Computed values

Q: What does PBEsol give for the (11-20) YGa3Al2 surface (No. 164) (6.8 Å film)?
A: The electron work function is 3.9 eV.

Q: What does r²SCAN give for the (100) RbNbAsO5Cl surface (No. 129) (6.7 Å film)?
A: The conduction band minimum below the vacuum level is 3.3 eV.

Q: What does Stillinger-Weber (force field) give for Cd4Zn2SeS3Te2 (No. 8)?
A: The Hill shear modulus is 30.64 GPa, the Young's modulus E in the Hill approximation is 79.39 GPa, the frequency of the highest optical mode at Γ in the computed cell is 403.0 cm-1, the ΔH_mix relative to Cd2ZnS2Te (P3m1) and Cd2ZnSe2Te (P3m1) is 3.098 meV per atom, the isotropic Poisson ratio (VRH) is 0.295 and the polycrystalline longitudinal sound velocity is 4.442 km s⁻¹.

Q: What does r2SCAN+rVV10 give for the (110) surface of Co3Cu2Al8 (Cmmm) (13.1 Å film)?
A: The D(E) averaged from about 0.2 eV below to about 0.2 eV above E_F is 0.403 states/eV per atom.

Q: What does HSE06 give for the (11-20) Cd3ZnS2Te2 surface (No. 156) (6.4 Å film)?
A: The theoretical minimum vertical band gap is 2.621 eV.

Task: estimate the PBEsol result for the (101) surface of MnFe2Co3 (P4/mmm) (10.7 Å film).
Answer: electron work function 4.2 eV

Q: What does rev-vdW-DF2 give for a neutral Sc interstitial in Sc8Ta (I4/mmm) (27-atom cell, Ta-rich) (remark: doubtful: it includes the strain energy of another functional's geometry)?
A: The defect formation enthalpy ΔH_f is 2.0 eV.

Q: What does r²SCAN give for a neutral Sc vacancy in ScGa2AlN4 (P-4m2) (32-atom cell, from the pure elements)?
A: The defect formation enthalpy ΔH_f is 9.4 eV.